DFT results

[AM05] A15 trichromium silicide, +2% (001) biaxial strain: density of states within about 0.2 eV of the Fermi energy = 0.706 states/eV per atom, strain energy Es = 14.75 meV atom⁻¹, mean biaxial stress (tension positive) = 10.58 GPa
[GGA-PBEsol] C8H6O2 (P21/c): calculated band gap = 2.80 eV
[HISS] Nb3Ti2Mo2 (R-3m), on the lattice of Nb3W2Mo2: density of states within about 0.2 eV of the Fermi energy = 0.718 states/eV per atom
[HISS] Nb2FeNi9 (P4/mmm), on the lattice of Zr2FeNi9: calculated band gap = 0.00 eV